Calculated properties

| crystal | space group | case | theory | remark | result | measured |
|---|---|---|---|---|---|---|
| AuInSn | Cm | Cd substituting for In (site 2 of 4), 1 in 12 | TM | doubtful: it includes the strain energy of another functional's geometry | ΔE$_{sub}$ 0.1 eV | - |
| ordered Zr$_{0.5}$Ti$_{0.5}$Fe | #123 | - | PET-OMat-S (machine-learned potential) | - | minimum optical phonon frequency ω$_{min}$ at the Γ point (imaginary modes negative) 120.7 cm^-1 | - |
| RuCo$_{2}$Ni | #156 | $\mathrm{Ru_{Co}}^{0}$ (next to 9 Co and 3 Ni), 36-atom host supercell, chemical potentials taken from the elemental phases | r2SCAN meta-GGA | - | formation energy 0.4 eV | - |
| Cr$_{2}$Rh$_{3}$ | #139 | - | r2SCAN meta-GGA | - | average volume per atom 13 Å³/atom | - |
| HfTi2SiO8 | Imm2 | (100) surface, 9.6 Å film | N12-SX | - | E$_{vac}$ − E$_{VBM}$ 8.5 eV | - |
| Nb$_{8}$Mo (110) surface | #139 | film 13.8 angstroms in thickness | r²SCAN+SOC | doubtful: it includes the strain energy of another functional's geometry | E$_{surf}$ 2.3 J m⁻² | - |
| Zn$_{7}$S$_{4}$Se$_{3}$ | #8 | $\mathrm{S_{i}}^{0}$, 28-atom host supercell, chemical potentials taken from the elemental phases | HSE06 hybrid DFT | - | formation energy 2.1 eV | - |
| RbLiMoO4 | P63 | - | HSE06 hybrid DFT | - | average volume per atom 18 Å³/atom | - |
| ordered CuGa$_{0.5}$Al$_{0.5}$O$_{2}$ | #164 | $\mathrm{Sn_{Ga}}$, 1/4 substitution | r2SCAN meta-GGA | - | ΔE$_{sub}$ 3.4 eV | - |
| ZnAlNO | #29 | - | N12-SX | - | theoretical energy band gap 3.9 eV | - |
| La2Mn2CGe2 | C2/m | (010) surface, 8.2 Å film | r2SCAN meta-GGA | doubtful | vacuum work function 3.6 eV | - |
| BaScAuTe$_{3}$ | #63 | $\mathrm{S_{Te}}$ (3-fold site), 1/18 substitution | MACE-MPA-0 (machine-learned potential) | - | ΔE$_{sub}$ -0.5 eV | - |
| tetragonal Sr$_{2}$CoOsO$_{6}$ (100) surface | - | film 8.2 angstroms in thickness | r²SCAN+rVV10 | - | theoretical energy band gap 0.0 eV | - |
| Zn$_{2}$Cr$_{3}$AlSe$_{8}$ | #166 | $\mathrm{Zn_{Cr}}^{0}$, 28-atom host supercell, chemical potentials taken from the elemental phases | PET-OMat-S (machine-learned potential) | - | formation energy 0.8 eV | - |
| sillimanite (Al$_{2}$SiO$_{5}$) | - | $\mathrm{Fe_{Al}}$ (6-fold site), 1/8 substitution | r2SCAN meta-GGA | - | ΔE$_{sub}$ 4.6 eV | - |
| SiO$_{2}$ (silica) | #155 | (10$\bar{1}$0) facet, film 4.6 angstroms in thickness | r2SCAN meta-GGA | - | E$_{vac}$ − E$_{VBM}$ 7.4 eV | SiO2 (amorphous): ionisation energy 9.4 eV |
| Zr2Co2Al | Immm | (010) surface, 10.4 Å film | r²SCAN+rVV10 | - | DOS within ~0.2 eV of E$_{F}$ 0.748 states/eV per atom | - |
| ScTiAl$_{6}$ | #123 | - | r2SCAN meta-GGA | - | unit cell dimension a 4.024 Å; c 8.026 Å | - |
| Mg2Y3Au3In | Amm2 | - | PET-OMat-S (machine-learned potential) | - | formation enthalpy -0.7 eV atom⁻¹ | - |
| WVS3Se | P3m1 | neutral v_V (next to 3 S and 3 Se), 36-site supercell | rVV10 | doubtful: the cells may differ in a second way, such as a distortion that only some of them made, so their differences needn't come from the stated change | DOS within ~0.4 eV of E$_{F}$ 0.335 states/eV per atom; spin polarization near the Fermi level -4.96 %; total spin moment per cell 2.925 μ_B | - |
| Mg$_{5}$BeNiO$_{8}$ | #71 | - | HSE12 | doubtful: the cell and its end members may not have kept one structure | E$_{mix}$ (ref. Mg$_{6}$NiO$_{8}$ and Be$_{6}$NiO$_{8}$, both Fm$\bar{3}$m) 49.53 meV atom⁻¹ | - |
| galena (lead sulfide) | #225 | $\mathrm{Au_{Pb}}$, 1/16 substitution | DFT-LDA | doubtful: it includes the strain energy of another functional's geometry | ΔE$_{sub}$ 1.8 eV | - |
| Fe$_{5}$Ni$_{3}$ | #160 | - | r2SCAN meta-GGA | - | unit cell dimension a 2.530 Å; c 49.64 Å | - |
| La$_{4}$GeSb | - | (001)-cut slab, roughly 9 angstroms thick, using the ordered phase's crystallographic axes, outermost antimony atoms replaced by phosphorus | HSE06 hybrid DFT | - | theoretical energy band gap 0.0 eV | - |
| Sc2NbSi2 | P4/mbm | Hf substituting for Sc, 1 in 12 | HSE06 hybrid DFT | - | DOS within ~0.4 eV of E$_{F}$ 0.536 states/eV per atom | - |
| Mo2WNi3P3 | Amm2 | - | HSE06 hybrid DFT | - | average volume per atom 12 Å³/atom | - |
| InSbTe4 | C2/m | (100) surface, 11.1 Å film | mBEEF | - | DOS within ~0.2 eV of E$_{F}$ 0.554 states/eV per atom | - |
| Ba$_{3}$NF$_{3}$ (010) surface | #11 | film 4.0 angstroms in thickness | HSE06 hybrid DFT | - | electron affinity (EA) 1.0 eV | - |
| U$_{2}$Co$_{3}$Si (10$\bar{1}$0) surface | #194 | film 13.1 angstroms in thickness | DFT-LDA | doubtful: it includes the strain energy of another functional's geometry | E$_{surf}$ 2.7 J m⁻² | - |
| AgInTe$_{2}$ (silver indium telluride) | #122 | $\mathrm{Br_{Te}}$, 1/16 substitution | DFT (PBEsol) | - | theoretical ε(lowest unoccupied) − ε(highest occupied) 0.000 eV | - |
| TlI3 | Pnma | (010) surface, 12.4 Å film | HSE06 hybrid DFT | - | theoretical energy band gap 2.6 eV | - |
| Ni$_{4}$ZnO$_{5}$ (100) surface | #12 | film 12.8 angstroms in thickness | HISS | not the ground state | largest local spin magnetic moment μ$_{spin}$ 1.762 μ_B | - |